Relaxed structures from a DFT study of GaMe3 adsorbed on fluorinated monoclinic ZrO2(001), with 7.5 bridging F per nm²

They can include metastable forms and reference structures, such as a clean host or a free molecule. Learned potentials proposed many of the starting structures, and made any amorphous part.

A slab (C3F16GaH9O56Zr32), relaxed in r2SCAN+rVV10 with the first 28 atoms held:
117
Lattice="10.2553 0 0 0 10.4642 0 0 0 31" pbc="T T F"
F 4.083 1.177 5
F 9.21 1.177 5.001
F 4.082 6.41 5.001
F 9.21 6.41 5
O 4.286 3.775 5.25
O 9.414 3.775 5.249
O 4.287 9.007 5.25
O 9.413 9.007 5.25
F 1.43 0.992 5.605
F 6.557 0.99 5.606
F 1.429 6.222 5.605
F 6.558 6.223 5.606
Zr 3.063 4.962 6.159
Zr 8.192 4.962 6.159
Zr 3.063 10.194 6.159
Zr 8.191 10.194 6.16
Zr 0.015 2.413 6.381
Zr 5.142 2.413 6.381
Zr 0.015 7.645 6.381
Zr 5.143 7.645 6.382
O 1.687 3.578 6.772
O 6.816 3.578 6.772
O 1.687 8.81 6.772
O 6.815 8.811 6.773
O 3.662 1.249 7.48
O 8.789 1.249 7.48
O 3.662 6.481 7.479
O 8.79 6.48 7.48
O 4.071 3.917 7.792
O 9.2 3.919 7.793
O 4.068 9.153 7.801
O 9.204 9.151 7.794
O 0.895 1.598 8.279
O 6.014 1.604 8.284
O 0.891 6.833 8.276
O 6.021 6.833 8.278
Zr 2.496 2.8 8.704
Zr 7.622 2.798 8.698
Zr 2.487 8.039 8.708
Zr 7.623 8.034 8.7
Zr 4.763 0.229 9.14
Zr 9.906 0.224 9.138
Zr 4.766 5.459 9.127
Zr 9.89 5.461 9.129
O 1.286 4.242 9.489
O 6.412 4.239 9.492
O 1.296 9.48 9.51
O 6.423 9.492 9.476
O 3.191 1.333 10.11
O 8.329 1.332 10.089
O 3.196 6.566 10.083
O 8.323 6.564 10.084
O 3.653 3.874 10.382
O 8.774 3.882 10.383
O 3.656 9.121 10.405
O 8.789 9.112 10.38
O 0.436 0.971 10.998
O 5.552 0.959 11.003
O 0.441 6.211 10.971
O 5.551 6.189 10.979
Zr 2.096 4.997 11.324
Zr 7.203 4.98 11.337
Zr 7.219 10.215 11.333
Zr 2.109 10.236 11.382
Zr 4.34 2.408 11.794
Zr 9.461 2.413 11.764
Zr 4.358 7.658 11.771
Zr 9.494 7.654 11.763
O 6.014 8.782 12.124
O 0.818 3.625 12.174
O 5.956 3.595 12.192
O 0.866 8.829 12.181
O 7.874 1.296 12.692
O 2.766 6.545 12.684
O 7.911 6.524 12.677
O 2.75 1.321 12.755
O 3.19 3.985 12.958
O 8.315 3.964 12.983
O 3.232 9.238 13.034
O 8.347 9.204 12.972
O 10.242 1.676 13.699
O 0.02 6.89 13.709
O 5.167 6.86 13.685
O 5.116 1.669 13.753
Zr 1.665 2.833 14.026
Zr 6.862 7.998 14.043
Zr 6.822 2.802 14.092
Zr 1.711 8.037 14.074
Zr 8.89 0.267 14.324
Zr 3.779 5.508 14.309
Zr 8.905 5.494 14.316
Zr 3.801 0.286 14.486
F 5.439 9.401 14.677
F 0.276 4.24 14.845
F 0.283 9.485 14.817
F 5.407 4.238 14.854
O 7.674 1.455 15.249
O 2.578 6.694 15.238
O 7.692 6.672 15.241
O 2.42 1.49 15.311
F 2.713 4.052 15.402
F 7.869 9.269 15.447
F 7.881 4.041 15.464
F 2.69 9.261 15.49
H 5.637 0.715 16.33
C 4.758 0.39 16.9
H 4.752 9.765 16.935
Ga 2.983 1.42 17.272
H 4.346 3.603 17.43
H 1.482 9.815 17.585
H 5.044 0.705 17.912
H 0.587 0.848 17.899
C 1.544 0.337 18.042
C 3.504 3.176 17.977
H 2.688 3.897 17.971
H 3.82 3.033 19.014
H 1.682 0.216 19.119

A slab (C3F16GaH9O56Zr32), relaxed in r2SCAN+rVV10 with the first 28 atoms held:
117
Lattice="10.2553 0 0 0 10.4642 0 0 0 31" pbc="T T F"
F 4.083 1.177 5
F 9.21 1.177 5.001
F 4.082 6.41 5.001
F 9.21 6.41 5
O 4.286 3.775 5.25
O 9.414 3.775 5.249
O 4.287 9.007 5.25
O 9.413 9.007 5.25
F 1.43 0.992 5.605
F 6.557 0.99 5.606
F 1.429 6.222 5.605
F 6.558 6.223 5.606
Zr 3.063 4.962 6.159
Zr 8.192 4.962 6.159
Zr 3.063 10.194 6.159
Zr 8.191 10.194 6.16
Zr 0.015 2.413 6.381
Zr 5.142 2.413 6.381
Zr 0.015 7.645 6.381
Zr 5.143 7.645 6.382
O 1.687 3.578 6.772
O 6.816 3.578 6.772
O 1.687 8.81 6.772
O 6.815 8.811 6.773
O 3.662 1.249 7.48
O 8.789 1.249 7.48
O 3.662 6.481 7.479
O 8.79 6.48 7.48
O 4.071 3.917 7.792
O 9.2 3.919 7.793
O 4.068 9.153 7.802
O 9.204 9.151 7.794
O 0.895 1.599 8.28
O 6.014 1.604 8.284
O 0.891 6.834 8.276
O 6.021 6.833 8.277
Zr 2.496 2.8 8.705
Zr 7.622 2.798 8.699
Zr 2.487 8.039 8.708
Zr 7.623 8.034 8.7
Zr 4.763 0.23 9.14
Zr 9.906 0.224 9.139
Zr 4.766 5.459 9.128
Zr 9.889 5.461 9.129
O 1.285 4.242 9.49
O 6.412 4.239 9.492
O 1.297 9.481 9.51
O 6.422 9.491 9.476
O 3.19 1.333 10.11
O 8.329 1.333 10.088
O 3.195 6.566 10.084
O 8.323 6.564 10.084
O 3.653 3.874 10.381
O 8.774 3.883 10.383
O 3.656 9.121 10.405
O 8.789 9.112 10.38
O 0.435 0.969 11
O 5.552 0.959 11.002
O 0.44 6.209 10.973
O 5.551 6.191 10.979
Zr 2.096 4.997 11.325
Zr 7.204 4.981 11.338
Zr 7.218 10.214 11.333
Zr 2.109 10.235 11.383
Zr 4.34 2.409 11.794
Zr 9.46 2.414 11.764
Zr 4.357 7.659 11.772
Zr 9.495 7.654 11.764
O 6.013 8.783 12.127
O 0.819 3.623 12.174
O 5.955 3.598 12.193
O 0.868 8.826 12.18
O 7.872 1.296 12.69
O 2.767 6.545 12.684
O 7.912 6.524 12.678
O 2.75 1.322 12.756
O 3.189 3.985 12.957
O 8.315 3.965 12.982
O 3.232 9.239 13.035
O 8.346 9.204 12.971
O 10.237 1.681 13.7
O 0.02 6.893 13.71
O 5.166 6.859 13.686
O 5.112 1.672 13.753
Zr 1.665 2.828 14.028
Zr 6.861 7.997 14.044
Zr 6.822 2.803 14.092
Zr 1.714 8.033 14.077
Zr 8.889 0.267 14.322
Zr 3.78 5.503 14.309
Zr 8.908 5.494 14.317
Zr 3.799 0.285 14.489
F 5.442 9.402 14.684
F 0.289 4.248 14.844
F 0.29 9.49 14.809
F 5.414 4.24 14.858
O 7.67 1.451 15.247
O 2.57 6.68 15.238
O 7.691 6.668 15.241
O 2.392 1.463 15.309
F 2.737 4.029 15.405
F 7.876 9.265 15.447
F 7.89 4.036 15.464
F 2.706 9.246 15.494
H 5.62 0.77 16.295
C 4.76 0.431 16.886
H 4.805 9.808 16.96
Ga 2.915 1.333 17.277
H 0.808 10.351 17.285
H 4.123 3.589 17.575
H 5.042 0.8 17.881
C 1.599 0.077 18.013
C 3.27 3.1 18.046
H 2.413 3.769 17.984
H 2.057 9.579 18.247
H 1.142 0.473 18.921
H 3.506 2.956 19.105

A slab (C3F16GaH9O56Zr32), relaxed in r2SCAN+rVV10 with the first 28 atoms held:
117
Lattice="10.2553 0 0 0 10.4642 0 0 0 31" pbc="T T F"
F 4.083 1.177 5
F 9.21 1.177 5.001
F 4.082 6.41 5.001
F 9.21 6.41 5
O 4.286 3.775 5.25
O 9.414 3.775 5.249
O 4.287 9.007 5.25
O 9.413 9.007 5.25
F 1.43 0.992 5.605
F 6.557 0.99 5.606
F 1.429 6.222 5.605
F 6.558 6.223 5.606
Zr 3.063 4.962 6.159
Zr 8.192 4.962 6.159
Zr 3.063 10.194 6.159
Zr 8.191 10.194 6.16
Zr 0.015 2.413 6.381
Zr 5.142 2.413 6.381
Zr 0.015 7.645 6.381
Zr 5.143 7.645 6.382
O 1.687 3.578 6.772
O 6.816 3.578 6.772
O 1.687 8.81 6.772
O 6.815 8.811 6.773
O 3.662 1.249 7.48
O 8.789 1.249 7.48
O 3.662 6.481 7.479
O 8.79 6.48 7.48
O 4.071 3.917 7.792
O 9.2 3.919 7.793
O 4.068 9.153 7.801
O 9.204 9.151 7.794
O 0.895 1.598 8.28
O 6.014 1.605 8.284
O 0.891 6.834 8.276
O 6.02 6.833 8.278
Zr 2.496 2.8 8.704
Zr 7.622 2.798 8.699
Zr 2.487 8.039 8.708
Zr 7.623 8.035 8.701
Zr 4.763 0.23 9.14
Zr 9.906 0.224 9.139
Zr 4.766 5.459 9.128
Zr 9.889 5.461 9.129
O 1.285 4.243 9.489
O 6.412 4.239 9.492
O 1.296 9.481 9.51
O 6.423 9.492 9.476
O 3.19 1.333 10.11
O 8.329 1.333 10.089
O 3.195 6.567 10.083
O 8.323 6.564 10.084
O 3.653 3.874 10.381
O 8.774 3.883 10.383
O 3.656 9.121 10.405
O 8.789 9.112 10.38
O 0.435 0.97 10.999
O 5.552 0.959 11.003
O 0.44 6.21 10.972
O 5.551 6.189 10.98
Zr 2.096 4.997 11.324
Zr 7.203 4.98 11.338
Zr 7.218 10.215 11.334
Zr 2.108 10.236 11.382
Zr 4.339 2.408 11.795
Zr 9.46 2.413 11.765
Zr 4.357 7.659 11.772
Zr 9.493 7.654 11.763
O 6.014 8.782 12.125
O 0.818 3.625 12.174
O 5.955 3.596 12.192
O 0.866 8.828 12.18
O 7.873 1.296 12.692
O 2.766 6.545 12.683
O 7.91 6.524 12.678
O 2.75 1.321 12.755
O 3.19 3.986 12.957
O 8.314 3.964 12.983
O 3.231 9.239 13.034
O 8.347 9.204 12.972
O 10.24 1.677 13.7
O 0.019 6.891 13.709
O 5.165 6.862 13.686
O 5.114 1.67 13.754
Zr 1.664 2.831 14.026
Zr 6.861 7.998 14.044
Zr 6.822 2.801 14.093
Zr 1.711 8.035 14.074
Zr 8.891 0.266 14.325
Zr 3.779 5.506 14.309
Zr 8.905 5.494 14.317
Zr 3.798 0.285 14.487
F 5.442 9.405 14.68
F 0.279 4.243 14.845
F 0.287 9.486 14.816
F 5.409 4.239 14.855
O 7.673 1.452 15.249
O 2.573 6.688 15.238
O 7.69 6.671 15.241
O 2.41 1.482 15.31
F 2.72 4.044 15.402
F 7.872 9.267 15.448
F 7.883 4.039 15.465
F 2.696 9.254 15.489
H 5.621 0.728 16.335
C 4.745 0.397 16.907
H 4.748 9.772 16.944
Ga 2.958 1.406 17.276
H 4.293 3.603 17.467
H 1.492 9.775 17.601
H 5.031 0.716 17.918
H 0.564 0.795 17.878
C 1.529 0.306 18.041
C 3.445 3.164 17.995
H 2.62 3.876 17.975
H 3.74 3.021 19.039
H 1.655 0.204 19.121

A slab (C3F16GaH9O56Zr32), relaxed in r2SCAN+rVV10 with the first 28 atoms held:
117
Lattice="10.2553 0 0 0 10.4642 0 0 0 31" pbc="T T F"
F 4.083 1.177 5
F 9.21 1.177 5.001
F 4.082 6.41 5.001
F 9.21 6.41 5
O 4.286 3.775 5.25
O 9.414 3.775 5.249
O 4.287 9.007 5.25
O 9.413 9.007 5.25
F 1.43 0.992 5.605
F 6.557 0.99 5.606
F 1.429 6.222 5.605
F 6.558 6.223 5.606
Zr 3.063 4.962 6.159
Zr 8.192 4.962 6.159
Zr 3.063 10.194 6.159
Zr 8.191 10.194 6.16
Zr 0.015 2.413 6.381
Zr 5.142 2.413 6.381
Zr 0.015 7.645 6.381
Zr 5.143 7.645 6.382
O 1.687 3.578 6.772
O 6.816 3.578 6.772
O 1.687 8.81 6.772
O 6.815 8.811 6.773
O 3.662 1.249 7.48
O 8.789 1.249 7.48
O 3.662 6.481 7.479
O 8.79 6.48 7.48
O 4.071 3.917 7.792
O 9.2 3.919 7.793
O 4.068 9.153 7.801
O 9.204 9.151 7.794
O 0.895 1.598 8.279
O 6.014 1.605 8.284
O 0.891 6.833 8.276
O 6.021 6.833 8.278
Zr 2.496 2.8 8.704
Zr 7.622 2.798 8.699
Zr 2.487 8.039 8.708
Zr 7.623 8.035 8.701
Zr 4.763 0.23 9.14
Zr 9.906 0.224 9.139
Zr 4.766 5.459 9.128
Zr 9.889 5.461 9.129
O 1.285 4.243 9.489
O 6.412 4.239 9.492
O 1.296 9.481 9.51
O 6.423 9.492 9.476
O 3.19 1.333 10.11
O 8.329 1.333 10.089
O 3.196 6.567 10.083
O 8.323 6.564 10.084
O 3.653 3.874 10.381
O 8.774 3.883 10.383
O 3.656 9.121 10.405
O 8.789 9.112 10.38
O 0.436 0.97 10.999
O 5.552 0.959 11.003
O 0.44 6.21 10.972
O 5.551 6.19 10.979
Zr 2.096 4.997 11.324
Zr 7.203 4.98 11.338
Zr 7.218 10.215 11.334
Zr 2.108 10.236 11.382
Zr 4.339 2.408 11.795
Zr 9.46 2.413 11.765
Zr 4.357 7.659 11.772
Zr 9.493 7.654 11.763
O 6.014 8.783 12.125
O 0.818 3.625 12.174
O 5.955 3.596 12.192
O 0.866 8.828 12.18
O 7.874 1.296 12.692
O 2.766 6.545 12.683
O 7.911 6.524 12.678
O 2.75 1.321 12.756
O 3.19 3.985 12.957
O 8.314 3.964 12.983
O 3.232 9.238 13.034
O 8.347 9.204 12.972
O 10.241 1.677 13.7
O 0.02 6.89 13.709
O 5.166 6.861 13.685
O 5.115 1.669 13.754
Zr 1.664 2.832 14.027
Zr 6.861 7.998 14.044
Zr 6.822 2.802 14.093
Zr 1.711 8.035 14.074
Zr 8.891 0.266 14.325
Zr 3.779 5.507 14.309
Zr 8.905 5.494 14.317
Zr 3.799 0.285 14.487
F 5.441 9.404 14.68
F 0.278 4.242 14.845
F 0.286 9.486 14.816
F 5.408 4.238 14.855
O 7.673 1.453 15.249
O 2.575 6.69 15.238
O 7.691 6.671 15.241
O 2.414 1.484 15.311
F 2.718 4.047 15.402
F 7.87 9.267 15.448
F 7.882 4.04 15.465
F 2.695 9.256 15.489
H 5.627 0.722 16.335
C 4.75 0.395 16.906
H 4.748 9.769 16.942
Ga 2.968 1.411 17.276
H 4.308 3.606 17.458
H 1.51 9.777 17.616
H 5.035 0.712 17.918
H 0.573 0.794 17.87
C 1.539 0.313 18.045
C 3.462 3.169 17.991
H 2.638 3.882 17.974
H 3.761 3.026 19.033
H 1.658 0.224 19.127

A slab (C3F16GaH9O56Zr32), relaxed in r2SCAN+rVV10 with the first 28 atoms held:
117
Lattice="10.2553 0 0 0 10.4642 0 0 0 31" pbc="T T F"
F 4.083 1.177 5
F 9.21 1.177 5.001
F 4.082 6.41 5.001
F 9.21 6.41 5
O 4.286 3.775 5.25
O 9.414 3.775 5.249
O 4.287 9.007 5.25
O 9.413 9.007 5.25
F 1.43 0.992 5.605
F 6.557 0.99 5.606
F 1.429 6.222 5.605
F 6.558 6.223 5.606
Zr 3.063 4.962 6.159
Zr 8.192 4.962 6.159
Zr 3.063 10.194 6.159
Zr 8.191 10.194 6.16
Zr 0.015 2.413 6.381
Zr 5.142 2.413 6.381
Zr 0.015 7.645 6.381
Zr 5.143 7.645 6.382
O 1.687 3.578 6.772
O 6.816 3.578 6.772
O 1.687 8.81 6.772
O 6.815 8.811 6.773
O 3.662 1.249 7.48
O 8.789 1.249 7.48
O 3.662 6.481 7.479
O 8.79 6.48 7.48
O 4.074 3.919 7.795
O 9.196 3.919 7.804
O 4.071 9.152 7.794
O 9.2 9.151 7.795
O 0.893 1.599 8.277
O 6.019 1.603 8.278
O 0.89 6.833 8.281
O 6.021 6.833 8.279
Zr 2.493 2.802 8.701
Zr 7.615 2.805 8.711
Zr 2.493 8.032 8.701
Zr 7.622 8.034 8.704
Zr 4.764 0.229 9.131
Zr 9.891 0.23 9.131
Zr 4.776 5.458 9.136
Zr 9.892 5.462 9.137
O 6.425 4.249 9.507
O 1.291 4.25 9.486
O 1.281 9.471 9.496
O 6.415 9.478 9.492
O 3.197 1.336 10.085
O 8.325 1.338 10.089
O 3.202 6.566 10.087
O 8.326 6.568 10.089
O 3.659 3.884 10.385
O 8.784 3.89 10.419
O 3.647 9.119 10.384
O 8.78 9.116 10.386
O 0.427 0.966 10.984
O 5.564 0.976 10.979
O 0.432 6.197 10.997
O 5.565 6.2 10.993
Zr 2.088 4.981 11.341
Zr 2.083 10.217 11.341
Zr 7.218 10.227 11.338
Zr 7.232 5.003 11.377
Zr 4.36 2.424 11.764
Zr 9.488 2.421 11.782
Zr 4.341 7.647 11.764
Zr 9.48 7.654 11.774
O 0.875 3.56 12.153
O 5.99 3.594 12.183
O 0.842 8.838 12.195
O 5.957 8.845 12.171
O 2.782 1.291 12.687
O 7.895 1.316 12.696
O 2.75 6.523 12.69
O 7.909 6.562 12.696
O 3.217 3.963 12.985
O 3.199 9.195 12.985
O 8.322 9.225 12.975
O 8.334 4.01 13.062
O 0.026 1.633 13.709
O 5.152 1.661 13.707
O 5.108 6.911 13.688
O 10.246 6.927 13.743
Zr 1.724 2.767 14.073
Zr 6.834 2.782 14.076
Zr 1.71 8.031 14.092
Zr 6.808 8.032 14.055
Zr 3.791 0.255 14.32
Zr 8.907 0.254 14.331
Zr 3.782 5.491 14.32
Zr 8.916 5.55 14.437
F 0.328 4.201 14.712
F 5.466 4.256 14.837
F 5.455 9.497 14.848
F 0.322 9.49 14.851
O 2.583 1.435 15.247
O 7.66 1.42 15.246
O 7.474 6.602 15.208
O 2.567 6.676 15.244
F 2.775 4.029 15.467
F 7.944 9.202 15.459
F 2.791 9.257 15.47
F 7.941 3.976 15.572
H 0.607 5.926 16.343
H 9.891 2.182 16.552
H 9.373 6.928 16.591
C 9.913 6.018 16.876
H 0.916 3.023 17.438
C 10.115 2.749 17.46
Ga 8.948 4.326 17.463
H 10.23 6.252 17.903
H 6.746 5.441 18.048
H 9.943 2.086 18.308
H 6.705 3.732 18.526
C 7.324 4.631 18.497
H 7.555 4.91 19.527
